r2SCANh, with r2SCAN's spin-orbit correction predicts that In7O28SbSi8 (space group C2) (wavelength: 310, thickness: 1000, diameter: 30, bias: 2, gap: own, bands: semilocal) has a theoretical bandgap of the photodiode absorber of 3.34 eV.
HSE06, with r2SCAN's spin-orbit correction predicts that MgMo3S4 (space group P-1) (wavelength: 365, thickness: 1000, diameter: 30, bias: 2, gap: HSE06, bands: semilocal) has a theoretical bandgap of the photodiode absorber of 1.86 eV.